Task: estimate the sX-LDA result for the (100) surface of BaAg2HfSe4 (I222) (10.0 Å film).
Answer: calculated lowest direct bandgap 1.322 eV

Task: estimate the r2SCAN result for a (10-10) slab of Ba2SrAu6 (P6/mmm, no. 191) (14.3 Å film).
Answer: specific surface energy 0.72 J m⁻²

Task: estimate the r2SCAN result for a Pt atom occupying a Pd lattice site in antiperovskite copper palladium nitride (1 in 8).
Answer: electronic density of states near the Fermi level (within about 0.4 eV) 0.124 states/eV per atom

Q: What does SCAN+rVV10 give for a (100) slab of ordered Hf0.5Ti0.5NbO4 (Imm2, no. 44) (10.1 Å film) (remark: doubtful: a label or description may not fit the structure that was computed)?
A: The work function is 3.96 eV.

Task: estimate the SCAN+rVV10 result for a (100) slab of Rb2KTcO4 (I-4, no. 82) (12.7 Å film).
Answer: E_vac − E_VBM 2.94 eV

Q: What does r2SCAN give for a (11-20) slab of KNaPH (P3m1, no. 156) (7.4 Å film)?
A: The calculated bandgap is 0.82 eV.

Task: estimate the PBEsol result for Rb3FeO3 (C2/m, no. 12).
Answer: largest atomic spin magnetic moment 3.372 Bohr magnetons

Q: What does PBEsol give for a (100) slab of vanadium dioxide(R) (4.5 Å film)?
A: The electronic density of states near the Fermi level (within about 0.2 eV) is 0.392 states/eV per atom, the degree of spin polarisation around E_F is 98.07 % and the largest atomic spin magnetic moment is 0.764 Bohr magnetons.

Task: estimate the PBEsol result for a (101) slab of D8m pentavanadium trisilicide (8.4 Å film).
Answer: specific surface energy 2.61 J m⁻²

Q: What does SCAN+rVV10 give for Pb substituting for Zr in BaZrO3 (I4/mcm) (1 in 8)?
A: The calculated largest gap near E_F is 3.010 eV and the calculated HOMO-LUMO gap is 3.010 eV.
When undoped BaZrO3 (cubic perovskite, Pm-3m) is measured, the band gap is 5.3 eV.

Q: What does PBEsol give for a (11-20) slab of Na2SrO2 (P-3m1, no. 164) (5.6 Å film)?
A: The E_vac − E_VBM is 3.48 eV.

Task: estimate the HSE06 result for a (11-20) slab of TiRhZn (P-3m1, no. 164) (6.5 Å film).
Answer: work function 4.31 eV

Task: estimate the PBEsol result for In2Ga2Al3Sb7 (Imm2, no. 44).
Answer: calculated largest gap near E_F 0.413 eV and calculated HOMO-LUMO gap 0.413 eV

Task: estimate the DD-r2SCANH result for a neutral F vacancy in Rb2PdF2Cl2 (Pmm2) (28-atom cell) (remark: doubtful).
Answer: calculated largest gap near E_F 4.722 eV

Q: What does PBEsol give for a neutral Pb vacancy (site 2 of 4) in Pb7S5Se2 (P-1) (28-atom cell)?
A: The calculated largest gap near E_F is 0.485 eV and the calculated HOMO-LUMO gap is 0.000 eV.

Task: estimate the MACE-MPA-0 (machine-learned potential) result for Ag substituting for Al in B2 NiAl (Pm-3m) (1 in 16).
Answer: substitution energy 1.60 eV